Calculated properties

DFT-r2SCAN predicts that ordered Hf0.25Ti0.75N [C2/m, no. 12] has a lattice constant a of 10.12 Å, a lattice constant b of 3.059 Å and a lattice constant c of 10.58 Å.
EAM (force field) gives an AlNi2Ta(1 1 0) slab [Fm-3m, no. 225] (10.5 Å slab) a surface energy of 1.55 J/m2.